Formula & Symmetry & System & Method & Remark & Maximum local spin moment [Bohr magnetons] \\
\hline
Cs$_2$KNiF$_6$ & No. 225 & (110) surface plane, d$_{slab}$ = 12.5 Å & DFT-HSE06 & - & 0.868 \\
IrCo2Al & P4/mmm & (110) surface, 5.5 Å film & DFT-r2SCAN & - & 1.864 \\
Mn$_2$CoAl & No. 216 & - & MS0 & doubtful: the run may have ended in a false, metastable or unconverged electronic or spin state & 3.551 \\
Zn$_{17}$BS$_{18}$ & No. 160 & - & r²SCAN+D3(BJ) & doubtful: the moment doesn't fit the electron count, so bands are partly filled on this k-mesh & 0.104 \\
CrGaSe$_3$ & No. 36 & freestanding sheet, 1L nanosheet & DFT-HSE06 & doubtful: the run may have ended in a false, metastable or unconverged electronic or spin state & 3.197 \\
YFeF$_6$ & No. 12 & freestanding sheet, 2 ML & DFT (LDA) & - & 4.257 \\
Tb2O3 & P-3m1 & - & DFT-r2SCAN & - & 5.873 \\
HfGe$_4$SiN$_8$ & No. 160 & neutral V$_{Ge}$ (4-fold site), supercell of 28 atoms & TASK & - & 0.695 \\